Simulation summary

At the revPBE level, the (110) surface of Pb2SSe [P4/mmm] (9.2 Å film) (remark: doubtful: it includes the strain energy of another functional's geometry) shows a γ_surf of 0.2 J/m².

According to revTPSS, CdSnMoO6(11-20) [P312, No. 149] (8.0 Å film) (remark: doubtful: it includes the strain energy of another functional's geometry) has a γ_surf of 0.9 J/m².

At the SevenNet-0 (machine-learned potential) level, the point defect Ga_Ge in Si7Ge [P-43m, No. 215] (1 in 4) shows a substitution energy of 0.1 eV.

At the PW91 level, HfNbO4(100) [Pmmn, No. 59] (7.1 Å film) (remark: doubtful: it includes the strain energy of another functional's geometry) shows a γ_surf of 0.7 J/m².

At the PBEsol level, TiV3O8 [Cmmm, No. 65] shows a DOS within ~0.4 eV of EF of 0.472 states/eV per atom, a near-EF spin polarization of 78.71 % and a maximum local spin moment of 0.777 μB.

At the PBE level, CoNiAl2(110) [Pmm2, No. 25] (8.7 Å film) shows a γ_surf of 1.3 J/m².

According to PBE, Y5Sc3In4N12 [I-4m2, No. 119] has a direction-averaged hole mass mh (harmonic mean) of 0.309 m₀.

At the PET-OMat-S+D3(BJ) (machine-learned potential) level, the neutral point defect Se_S (site 2 of 2) in Cd4S2SeTe [R3m, No. 160] (32-atom cell, from the pure elements) shows an energy of formation of 0.2 eV.